Computed values

PBEsol ΔSCF on r2SCAN+rVV10 geometries gives a surface Al atom (bonded to 3 O, and to Cl of the adsorbate; 0.3 Å above the adsorbate-free surface's top heavy atom; one of 3 alike) beside reacted WCl6 (split into Cl5OW (with O from the slab, on Al) and Cl (on Al)) on pristine α-Al₂O₃(0001) (surface coverage 0.73 nm⁻²) (remark: its lab check passed, but had no case like this; other products may be lower) an Al 2p3/2 BE shift from the substrate signal of -0.03 eV.